Simulation summary

Cd2SSe (space group Cm), +4.5% shear strain between [100] and [010] by r2SCAN → mean distance to the closest neighbouring atom 2.584 angstrom, shortest S–neighbor distance in the first coordination shell 2.554 angstrom, longest S bond length in the first coordination shell 2.584 angstrom
ordered Hf0.75Zr0.25O2 (space group P-4m2), biaxially strained by -2% in the (001) plane by PET-OMat-S (machine-learned potential) → V/N 11 Å3/atom
CaScGa8 (space group C2/m), sheared by +2.25% between the [001] and [010] axes by PBE → theoretical band gap 0.0 eV
alpha-MnS (space group Fm-3m) by revPBE (remark: not the ground state) → near-Fermi-level density of states (DOS, window half-width ≈ 0.2 eV) 0.490 states/eV per atom, mean carrier speed at the Fermi energy 5.493 10⁵ m/s, spin polarization around the Fermi energy 0.48 %, highest spin moment of any atom 4.178 μB; vs observed: ordered moment = 5 μB (α, for Mn, 4.2 K)
CsSb2Se4 (space group P-1) by PBEsol → conduction-band effective mass 0.53 m_e
LuN (space group Fm-3m) by PBE → ρ 11.70 g/cm3, mean distance to the closest neighbouring atom 2.376 angstrom, cell length a 4.752 angstrom, mean distance between the nitrogen site and the 6 closest atoms 2.376 angstrom; vs observed: density = 11.6 g/cm³ (cubic, 298 K), a = 4.766 Å (rock-salt)
CoSi (space group Fm-3m) by MACE-MPA-0 (machine-learned potential) → relative total energy (Pmmn phase taken as zero) 545.1 meV per atom
Ga3Al3NP5 (space group Pmm2) by PBE → ρ 3.317 g/cm3, mean distance to the closest neighbouring atom 2.301 angstrom, cell length a 3.793 angstrom, unit cell dimension b 3.793 angstrom, lattice parameter c 15.97 angstrom, mean distance between the phosphorus site and the 4 closest atoms 2.359 angstrom
Pd2Ni3 (space group Immm), spin-unpolarized by WC (remark: doubtful: it includes the strain energy of another functional's geometry) → ΔE relative to the ferromagnetic (FM) start 19.22 meV per Ni atom
Sc4YB2N7 (space group Cm) by PBE → ρ 3.814 g/cm3, mean distance to the closest neighbouring atom 1.873 angstrom, cell length a 14.34 angstrom, unit cell dimension b 3.015 angstrom, lattice parameter c 8.321 angstrom, lattice angle β of the conventional cell 109.9 degrees
MgGeN2 (space group P3m1) by PBE (remark: without LO-TO splitting) → highest phonon wavenumber at q = 0 (without LO–TO splitting) 791 cm⁻¹
W2PtNi (space group Pmmm) by r2SCAN → near-Fermi-level density of states (DOS, window half-width ≈ 0.2 eV) 0.742 states/eV per atom, mean carrier speed at the Fermi energy 3.773 10⁵ m/s
Al3P2As (space group P3m1), -3.6% strain along [0001], no Poisson relaxation by HSE06@PBE → theoretical band gap 1.9 eV
ordered SnSe0.25Te0.75 (space group C2/m) by r2SCAN → mean distance between the tin site and the 6 closest atoms 3.142 angstrom
AgSn2 (space group P6/mmm) by LAK (remark: doubtful: it includes the strain energy of another functional's geometry) → formation energy 0.3 eV/atom
Pd4SiGe3 (space group P21/m), at 12 GPa by r2SCAN → longest Si bond length in the first coordination shell 2.789 angstrom, change in cell volume -6.843 %
TaTiRu2Co2 (space group Imm2), biaxially strained by -1.5% in the (010) plane by rev-vdW-DF2 → V/N 14 Å3/atom
Sr2ZrSnO6 (space group P4/mmm), at a pressure of 3 GPa by PBE → V/N 14 Å3/atom
PdAu (space group R-3m), +2.4% biaxial strain in the (10-10) plane by TPSS → near-Fermi-level density of states (DOS, window half-width ≈ 0.2 eV) 0.622 states/eV per atom, mean carrier speed at the Fermi energy 5.269 10⁵ m/s
NbMnPb (space group P-62m) by PBE → near-Fermi-level density of states (DOS, window half-width ≈ 0.2 eV) 0.738 states/eV per atom, spin polarization around the Fermi energy 3.92 %, highest spin moment of any atom 3.522 μB
K3BiCl6 (space group Fm-3m) by LDA (remark: doubtful: it includes the strain energy of another functional's geometry) → formation energy -1.8 eV/atom
KLaSn2O6 (space group P4/mmm), +2% uniaxial strain along [001] by PBEsol → theoretical direct gap Eg,dir 1.774 eV
beta-K2SO4-type Ba2SiO4, at a pressure of 2 GPa by LDA → theoretical band gap 4.9 eV
zinc-blende CdTe (space group F-43m) by PW91 → theoretical direct gap Eg,dir 0.582 eV; vs observed: band gap = 1.5 eV (bulk)